Task: estimate the r2SCAN result for a dilute Cu solute in MoP (P-6m2) (remark: it replaces P).
Answer: ΔH_sol at saturation 1.31 eV and relaxation volume ΔV_rel 0.6 Å³ per solute atom

Task: estimate the r2SCAN result for the (001) surface of BaAgSn3 (I4mm) (ending in half a plane of Ba over Sn).
Answer: electron work function 2.76 eV

Q: What does r2SCAN give for the dysprosium aluminate perovskite(110) surface (top layer O, then a half layer of O and Dy, from the bulk band edges) (remark: 4f levels left out)?
A: The CBM depth below vacuum is 0.68 eV.

Q: What does r2SCAN give for the (001) surface of Sc5WRu6 (Cmmm) (ending in half a plane of Sc over 3 Ru)?
A: The change in distance of the outermost Sc atoms from the slab midplane on relaxation is -0.15 Å.